First-principles data

FeCr3 (R-3m) by DFT-PBEsol → elastic stiffness constant C12 177.3 GPa, elastic stiffness constant C13 183.7 GPa, elastic stiffness constant C33 461.9 GPa, elastic stiffness constant C44 123.4 GPa, highest spin magnetic moment among all atomic sites 1.592 μB, Poisson's ratio (Hill) 0.298
Al3Co (P-3m1) by DFT-PBEsol → elastic stiffness constant C12 83.92 GPa, elastic stiffness constant C13 66.12 GPa, elastic stiffness constant C33 233.2 GPa, elastic stiffness constant C44 32.27 GPa, highest spin magnetic moment among all atomic sites 0.438 μB, Poisson's ratio (Hill) 0.328
Cu2NiMn (I-4m2) by DFT-PBEsol → elastic stiffness constant C12 145.2 GPa, elastic stiffness constant C13 142.3 GPa, elastic stiffness constant C33 235.8 GPa, elastic stiffness constant C44 110.5 GPa, highest spin magnetic moment among all atomic sites 3.361 μB, Poisson's ratio (Hill) 0.305
MnSeF (P3m1) by rVV10 → elastic stiffness constant C12 56.35 GPa, elastic stiffness constant C13 18.81 GPa, elastic stiffness constant C33 33.98 GPa, elastic stiffness constant C44 4.78 GPa, highest spin magnetic moment among all atomic sites 3.787 μB, Poisson's ratio (Hill) 0.377